When Ba$_{5}$Al$_{4}$Bi$_{5}$ (P4nc) is calculated with r2SCAN+rVV10, the formation energy is -0.76 eV per atom.
We ran DFT-r2SCAN on Tc2H (P-3m1) and found that its formation energy is -0.09 eV per atom.
When C$_{14}$H$_{11}$CrNO$_{2}$ (P$\bar{1}$) is calculated with r2SCAN+rVV10, the formation energy is -0.12 eV per atom.
When YCo$_{2}$B$_{2}$ (I4/mmm) is calculated with DFT-r2SCAN, the formation energy is -0.53 eV per atom.
When Na2BeGe2O6 (Fdd2) is calculated with DFT-r2SCAN, the formation energy is -2.12 eV per atom.
We ran DFT-r2SCAN on Ti$_{6}$PtAu (Pm$\bar{3}$) and found that its formation energy is -0.54 eV per atom.
We ran DFT-r2SCAN on Ba$_{2}$Pt$_{7}$O$_{18}$ (P$\bar{1}$) and found that its formation energy is -1.02 eV per atom.
We ran DFT-r2SCAN on Rh2CrIn (I4/mmm) and found that its formation energy is -0.32 eV per atom.
When La$_{5}$Ag$_{2}$Bi (I4/mcm) is calculated with DFT-r2SCAN, the formation energy is -0.44 eV per atom.
We ran r2SCAN+rVV10 on Cs$_{3}$Au$_{2}$Br$_{7}$ (I4/mmm) and found that its formation energy is -1.16 eV per atom.
We ran r2SCAN+rVV10 on C$_{14}$H$_{15}$N$_{5}$O$_{6}$ (Pc) and found that its formation energy is -0.23 eV per atom.
We ran DFT-r2SCAN on Rh$_{3}$Pt$_{8}$Cu$_{2}$ (P$\bar{1}$) and found that its formation energy is -0.05 eV per atom.